Calculated properties

Task: estimate the HSE06 result for TiHf2SiO8 (I-4m2) (applied [110]–[001] shear of +3.6%).
Answer: calculated minimum direct band gap 5.538 eV

Task: estimate the PBEsol result for ordered Hf0.5Zr0.5NiSi2 (Pm) (+1.5% (001) biaxial strain, out-of-plane dimension fixed).
Answer: average nearest-neighbor distance 2.462 angstrom, d_min(Si–first shell) 2.360 angstrom and longest Si bond length in the first coordination shell 2.943 angstrom